{"compound": "tetragonal CSi₉", "space_group": "I-4m2, No. 119", "method": "LDA", "remark": "doubtful", "near-Fermi-level density of states (DOS, window half-width ≈ 0.2 eV) [states/eV per atom]": 0.045}
{"compound": "tetragonal W-Mo compound WMo₅", "space_group": "P4/mmm, No. 123", "system": "uniaxial [001] strain of -0.8%", "method": "PBE", "near-Fermi-level density of states (DOS, window half-width ≈ 0.2 eV) [states/eV per atom]": 0.552}
{"compound": "AgCuO4", "space_group": "Amm2", "method": "r2SCAN", "near-Fermi-level density of states (DOS, window half-width ≈ 0.2 eV) [states/eV per atom]": 0.666}
{"compound": "cubic Fe-Ru compound FeRu", "space_group": "Pm-3m, No. 221", "method": "revPBE", "near-Fermi-level density of states (DOS, window half-width ≈ 0.2 eV) [states/eV per atom]": 1.517, "average v_F [10⁵ m/s]": 3.121, "spin polarisation near the Fermi level [%]": 13.11, "elastic stiffness coefficient c11 [GPa]": 260.3, "highest spin moment of any atom [μB]": 2.859}
{"compound": "hexagonal KGeAsCl₂", "space_group": "P-6m2, No. 187", "method": "PBE", "near-Fermi-level density of states (DOS, window half-width ≈ 0.2 eV) [states/eV per atom]": 1.173}
{"compound": "tetragonal calcium bismuth tantalum oxide (Ca₂BiTaO₆)", "space_group": "P4/mmm, No. 123", "method": "PBE", "near-Fermi-level density of states (DOS, window half-width ≈ 0.2 eV) [states/eV per atom]": 0.120}
{"compound": "orthorhombic Ce-Au-Cd-Cu compound Ce₄AuCdCu₂", "space_group": "Pmmm, No. 47", "method": "PBEsol", "near-Fermi-level density of states (DOS, window half-width ≈ 0.2 eV) [states/eV per atom]": 2.157}
{"compound": "Ga4S3Te3", "space_group": "C2/m", "system": "on the lattice of Sb4S3Te3", "method": "PBE", "near-Fermi-level density of states (DOS, window half-width ≈ 0.2 eV) [states/eV per atom]": 0.392}